Simulation summary

| formula | system | method | min. d(N–Ru), adsorbate N to surface Ru [Å] |
|---|---|---|---|
| HNEtMe adsorbed on bare Ru(0001) | coverage 0.99 per nm², intact | vdW-DF2 | 2.38 |